Simulation summary

1. SnCGeSi5 (space group Pmm2): HSE06 theoretical band gap 0.00 eV
2. tetragonal Ta3AuZn2 (space group P4/mmm, no. 123): rVV10 theoretical band gap 0.00 eV
3. zinc-blende SiGe (space group F-43m), at 6 GPa: PBE0-1/3 theoretical band gap 2.12 eV [measured: Si0.5Ge0.5 (alloy, amorphous): optical gap = 1.45 eV (film, hydrogenated a-Si,Ge:H, about 50 at.% Ge, glow discharge, Tauc plot)]
4. triclinic MgHgSn2AsP3 (space group P1, no. 1): HSE06 theoretical band gap 1.12 eV
5. rhombohedral Sn3Si5 (space group R3m, no. 160), at 2 GPa: HSEsol theoretical band gap 0.65 eV
6. tetragonal Cs5AgO2Te (space group P4/mmm, no. 123): GAM theoretical band gap 0.76 eV
7. cubic HfPdAgAl (space group F-43m, no. 216): MS-PBEl theoretical band gap 0.00 eV
8. trigonal InAl3As4 (space group P3m1, no. 156), cell parameters taken from InAl3P4: HSE06 theoretical band gap 1.76 eV
9. trigonal Fe2Ga2Ge (space group P-3m1, no. 164): r2SCAN (remark: not the ground state) theoretical band gap 0.00 eV
10. rhombohedral In3Al2As5 (space group R3m, no. 160): LDA theoretical band gap 0.22 eV
11. NiSe6IBr (space group P1): HSE06 theoretical band gap 1.69 eV
12. trigonal K2ThBr6 (space group P-31m, no. 162), -2% axial strain in the [11-20] direction: HSEsol theoretical band gap 5.54 eV
13. cubic Ti2NbAu (space group Fm-3m, no. 225): PBEsol theoretical band gap 0.00 eV
14. orthorhombic ScWN3 (space group Ama2, no. 40), cell parameters taken from YWN3: DD-RSH-CAM theoretical band gap 2.26 eV
15. monoclinic Cu2In (space group C2/c, no. 15), +2.4% equibiaxial strain in (010), other strain components zero: PBEsol+D3(BJ) theoretical band gap 0.00 eV
16. hexagonal ScGaCO (space group P63mc, no. 186), cell parameters taken from ScAlCO: HSE06 theoretical band gap 2.22 eV
17. rhombohedral In2Te (space group R-3m, no. 166): PBEsol theoretical band gap 0.00 eV
18. hexagonal CuZrSn (space group P63mc, no. 186): LDA theoretical band gap 0.00 eV
19. cubic Co2FePb (space group Fm-3m, no. 225): AM05 theoretical band gap 0.00 eV
20. cubic TiIrBi (space group F-43m, no. 216), cell parameters taken from TiCoBi: MS2 theoretical band gap 1.17 eV
21. cubic Ba2CaSeO6 (space group Fm-3m, no. 225), cell parameters taken from Ba2SrSeO6: r2SCAN theoretical band gap 2.60 eV
22. monoclinic BeZnCdS2Se (space group P21, no. 4): SCAN0 theoretical band gap 4.17 eV
23. monoclinic Sn2Si3 (space group Cm, no. 8): HSE06 theoretical band gap 0.38 eV
24. CsSbBr6 (space group R-3), on the lattice of CsSbCl6: HISS theoretical band gap 2.67 eV